DFT results

| Compound | Symmetry | Functional | Result |
|---|---|---|---|
| Nb2Ru5Ir | Pbam | r²SCAN | mean Bader basin volume (Nb) 11.8 Å³; mean Bader basin volume (Ru) 15.1 Å³; mean Bader basin volume (Ir) 17.3 Å³ |
| CaGe₄Pd₆ | No. 187 | r²SCAN | mean Bader basin volume (Ca) 13.2 Å³; mean Bader basin volume (Pd) 17.6 Å³; mean Bader basin volume (Ge) 15.3 Å³ |
| BaIn3Al | I4mm | r²SCAN | mean Bader basin volume (Ba) 29.2 Å³; mean Bader basin volume (In) 30.8 Å³; mean Bader basin volume (Al) 20.2 Å³ |
| Y7SiSe5 | Cmcm | r²SCAN | mean Bader basin volume (Y) 17.9 Å³; mean Bader basin volume (Si) 38.3 Å³; mean Bader basin volume (Se) 31.5 Å³ |
| AgAl₃Au₄Sr₂ | No. 115 | r²SCAN | mean Bader basin volume (Sr) 18.9 Å³; mean Bader basin volume (Ag) 21.1 Å³; mean Bader basin volume (Au) 31.6 Å³; mean Bader basin volume (Al) 10.8 Å³ |
| F₇K₃Sn | No. 8 | r²SCAN | mean Bader basin volume (K) 19.9 Å³; mean Bader basin volume (Sn) 9.1 Å³; mean Bader basin volume (F) 16.2 Å³ |
| Cs5CoO2Te | P4/mmm | r2SCAN+rVV10 | mean Bader basin volume (Cs) 39.1 Å³; mean Bader basin volume (Co) 28.7 Å³; mean Bader basin volume (O) 16.8 Å³; mean Bader basin volume (Te) 62.1 Å³ |
| Br₅CuFeRb | No. 1 | r2SCAN+U+rVV10 | mean Bader basin volume (Rb) 28.2 Å³; mean Bader basin volume (Cu) 12.7 Å³; mean Bader basin volume (Fe) 14.2 Å³; mean Bader basin volume (Br) 36.8 Å³ |
| ordered BaAu₃In₀.₅Al₀.₅ | No. 12 | r²SCAN | mean Bader basin volume (Ba) 28.7 Å³; mean Bader basin volume (Au) 29.1 Å³; mean Bader basin volume (In) 20.9 Å³; mean Bader basin volume (Al) 6.8 Å³ |
| InMg₂SiSr | No. 107 | r²SCAN | mean Bader basin volume (Sr) 21.0 Å³; mean Bader basin volume (Mg) 8.2 Å³; mean Bader basin volume (In) 45.8 Å³; mean Bader basin volume (Si) 42.2 Å³ |
| C₁₄H₁₄O₄ | No. 2 | r2SCAN+rVV10 | mean Bader basin volume (C) 8.9 Å³; mean Bader basin volume (H) 5.5 Å³; mean Bader basin volume (O) 15.4 Å³ |
| PdPtZn₂ | No. 123 | r²SCAN | mean Bader basin volume (Pd) 16.5 Å³; mean Bader basin volume (Pt) 18.3 Å³; mean Bader basin volume (Zn) 10.6 Å³ |